DFT results

Q: What does DFT-r2SCAN give for Fe1 Mn2 Ni1 in P4/mmm (remark: doubtful: it includes the strain energy of another functional's geometry)?
A: The ΔH<sub>f</sub> is 0.0 eV/atom.

Task: estimate the DFT (LDA) result for Br1 Cl1 N2 Ti2 in R3m.
Answer: ΔH<sub>f</sub> -2.0 eV/atom

Task: estimate the PBEsol+D3(BJ) result for Br1 Cl4 I1 Li6 in Cmmm (remark: doubtful: the cell and its end members may not have kept one structure).
Answer: ΔH<sub>mix</sub> relative to Li<sub>3</sub>Cl<sub>2</sub>Br (I4/mmm) and Li<sub>3</sub>Cl<sub>2</sub>I (I4/mmm) 5.737 meV per atom

Task: estimate the PBE+D3(BJ) result for a nanosheet of Cl1 Cu1 Te2 in P2<sub>1</sub>/c (1 layer).
Answer: harmonic mean of the directional hole effective masses 0.783 m₀

Task: estimate the PET-MAD-S 1.6 (machine-learned potential) result for a (010) slab of C3 Hf2 Ti1 in Cmmm (20.3 Å film).
Answer: specific surface energy 2.0 J/m^2

Task: estimate the DFT-r2SCAN result for a (11-20) slab of Si2 Ta1 Ti1 in R-3m (3.6 Å film) (remark: doubtful: it includes the strain energy of another functional's geometry).
Answer: specific surface energy 1.8 J/m^2

Task: estimate the rev-vdW-DF2 result for a nanosheet of Bi1 Ge2 Sb3 Te8 in Pm (1 layer).
Answer: conduction-band effective mass 0.09 m₀

Q: What does DFT-r2SCAN give for a neutral Hf vacancy in C15 HfZn2 in Fd-3m (24-atom cell) (remark: doubtful)?
A: The density of electronic states g(E) within roughly 0.4 eV on either side of the Fermi level is 0.654 states/eV per atom.